DFT results

Au2RbCs3Sb2 (#6)
functional: DFT (PBEsol)
lowest zone-center optical phonon frequency (negative if imaginary): 26.43 cm-1

Ga2AgSi5 (#12)
functional: DFT-LDA
theoretical band gap Eg: 0.00 eV

L12 Al3Ti (#221), biaxial ε∥ = -0.5%, (001) plane
functional: PET-MAD-S 1.6 (machine-learned potential)
total energy per atom referenced to zero strain: 0.525 meV atom⁻¹
avg. in-plane stress (+ = tension): -1.020 GPa

ordered Zr0.5Ti0.5Zn2 (#216), +2.25% biaxial strain parallel to (001), zero out-of-plane strain
functional: DFT (PBEsol)
magnetization M: 0.34 Bohr magnetons per atom